Calculated properties

| compound | symmetry | case | functional | remark | result |
|---|---|---|---|---|---|
| Nb2S3Se | P-6m2 | - | PBE+D3(BJ) | - | atomic volume 19.3 Å3/atom |
| HfMoN2 | P-3m1 | ε_biax = +1.6% in the (11-20) plane | SevenNet-l3i5 (machine-learned potential) | - | atomic volume 11.4 Å3/atom |
| ZnInAlO4 | Imma | - | DFT (LDA) | doubtful | mh* (harmonic average over directions) 1.505 m0 |
| PbCdSe2 | P-6m2 | constrained to the PbZnSe2 lattice | DFT-r2SCAN | - | average DOS within approximately ±0.2 eV of the Fermi level 0.362 states/eV per atom |
| GaAlPSb | R3m | - | DFT-PBE | - | E_form -0.28 eV/atom |
| beta-GaSe | P63/mmc | - | DFT (LDA) | - | VRH shear modulus G 21.17 GPa; Young's modulus (Voigt–Reuss–Hill average) 53.07 GPa; C11 99.78 GPa; C12 27.85 GPa; C13 13.96 GPa |
| Cd6SeTe5 | P3m1 | - | HSE06@PBE | - | calculated band gap Eg 1.16 eV |
| HfVTi2O8 | Cmmm | +0.8% uniaxial strain along [100] | SevenNet-0 (machine-learned potential) | - | atomic volume 11.2 Å3/atom |